## ThCl4(110) surface (space group #141), 14.9 Å thick film
HSEsol results
remark: doubtful: the k-points may have missed a band edge, or a crossing of bands
electron affinity (EA): 3.87 eV

## Al2CS(11-20) surface (space group #160), 6.9 Å thick film
DFT-PBE results
electron affinity (EA): 3.71 eV

## InSb(110) surface, 4.7 Å thick film
DFT-r2SCAN results
electron affinity (EA): 3.71 eV
measured: electron affinity = 4.59 eV (single crystal, (110) face, photoelectric threshold minus gap)

## SrCdGeTe4, (100) thin film, about 13 Å thick, orientation given in the ordered crystal's axes, with sulfur in place of the outermost tellurium
DFT (LDA) results
electron affinity (EA): 4.85 eV

## InAgTe2(100) surface (space group #113), 7.3 Å thick film
DFT-PBEsol results
electron affinity (EA): 4.28 eV

## Hf3ZrSe8 (space group C2/m), sheet, 2 layers
r2SCAN+D3(BJ) results
electron affinity (EA): 5.06 eV

## HfO2(001) surface (space group #61), 15.3 Å thick film
rSCAN results
electron affinity (EA): 3.50 eV
measured: HfO2 (phase not stated): electron affinity = 2.7 eV

## zinc-blende Si0.5Ge0.5(110) surface, hydrogen-terminated film, 4.0 Å thick
optB86b-vdW results
electron affinity (EA): 2.99 eV

## Cu2InGaO4 (space group P-3m1), (10-10) surface, 10.9 Å film
DFT-PBEsol results
electron affinity (EA): 4.68 eV

## ordered Ba0.5Sr0.5F2(11-20) surface (space group #166), 4.3 Å thick film
revTPSS results
electron affinity (EA): 0.87 eV

## SnScSbTe4, 2D slab
LAK results
remark: doubtful
electron affinity (EA): 3.59 eV

## cubic diamond (C), (110) facet, hydrogen-terminated film, 3.8 Å thick
HSE06@PBE results
electron affinity (EA): 0.91 eV

## Sn2Si3C2Ge3 (space group Cm), (010) surface, 3.8 Å film
DFT (LDA) results
electron affinity (EA): 4.12 eV

## wurtzite ZnS (space group P63mc), (11-20) surface, 7.7 Å film
DFT (LDA) results
electron affinity (EA): 3.99 eV
measured: ZnS (phase not stated): electron affinity = 3.9 eV (300 K)

## ScGe2SbS5 (space group #156), 2D slab, 1L
r2SCAN+rVV10 results
remark: doubtful
electron affinity (EA): 4.25 eV

## La4N2S3(100) surface (space group #58), 6.8 Å thick film
DFT (LDA) results
remark: doubtful: the cells may differ in a second way, such as a distortion that only some of them made, so their differences needn't come from the stated change
electron affinity (EA): 3.53 eV

## ordered GaSe0.5S0.5, 2D slab
DFT (LDA) results
electron affinity (EA): 4.18 eV

## GeBi2Te4 (space group #166), 2D slab, 2L
LAK results
electron affinity (EA): 4.04 eV

## In4AlAs2Sb3(11-20) surface (space group #160), 9.0 Å thick film
HSEsol results
electron affinity (EA): 3.88 eV

## InGaPAs(11-20) surface (space group #156), 8.1 Å thick film
DFT-PBEsol results
electron affinity (EA): 3.82 eV

## beta-GaAlO3(100) surface, 17.9 Å thick film
DFT-PBE results
electron affinity (EA): 3.97 eV

## scrutinyite-type SnO2(100) surface, 9.5 Å thick film
DFT-r2SCAN results
electron affinity (EA): 6.59 eV
measured: SnO2 (P42/mnm): electron affinity = 4.8 eV

## CdCl2 (space group #166), 2D slab, 1L
PBE+D4 results
electron affinity (EA): 4.13 eV

## ordered Ge0.5Si0.5O2(100) surface (space group #12), 13.1 Å thick film
DFT-r2SCAN results
electron affinity (EA): 5.48 eV